DFT results

Formula, Symmetry, Functional, Volume [Å^3/atom]
PbZr2N2, P4/nmm, DFT (r2SCAN), 17
orthorhombic VZn₂O₄, Imma, r2SCAN+U, 11